[r²SCAN+U] Li2NiTiO4 (space group I4/mmm): volume = 9 Å3/atom
[derived from the RPA on formation and cohesion (on PBEsol's orbitals)] yttrium orthoaluminate (space group Pnma): RPA-calculated energy of formation per atom of oxygen = -6.08 eV
[r2SCAN] Y3Mg3Ga2Si (space group P-6): volume = 22 Å3/atom
[r2SCAN] LuPaRh2 (space group P2_1/c): volume = 20 Å3/atom
[r²SCAN+U] A-site-ordered perovskite BiMn3Cr4O12 (remark: the magnetic order is undecided): net spin moment = 1.2 Bohr magnetons per atom
[r²SCAN+U+rVV10] vanadium(III) oxyhydroxide (space group P-1): ΔEf = -2.0 eV per atom
[r²SCAN+D4] SbAsO3 (space group P21/c), orbitals: As O Sb: exfoliation energy (E_exf) = 15.5 meV/Å², As s-projected share of the highest occupied states of the isolated monolayer = 9 %, As p-orbital character of the VBM in the freestanding monolayer = 16 %, O s-projected share of the highest occupied states of the isolated monolayer = 0.0 %, O p-orbital character of the VBM in the freestanding monolayer = 51 %, Sb s-projected share of the highest occupied states of the isolated monolayer = 8 %
[DD-r²SCANH with spin-orbit coupling] BaMg2Br6 (space group P-31m): smallest vertical gap relative to the band gap Eg, both from DD-r2SCANH = 0.00 eV
[DD-r²SCANH with spin-orbit coupling] InGaTe2 (space group P-3m1): calculated bandgap energy = 1.2 eV
[r2SCAN] USc2Hf2Pt5 (space group Cmcm): volume = 19 Å3/atom
[PBE] Gd3S5 (space group P1): maximum local magnetic moment = 6.91 μB, saturation magnetic polarisation Js = 0.00 T, E(lowest non-FM order) − E(FM) = -2.2 meV per magnetic atom
[r2SCAN] AgBaF4 (space group I4/mcm): ΔEf = -2.8 eV per atom